Crystal & Space group & Method & Theoretical E_gap [eV] \\
\hline
Hf2TiSiO8 & P2/m & SCAN0 & 4.8 \\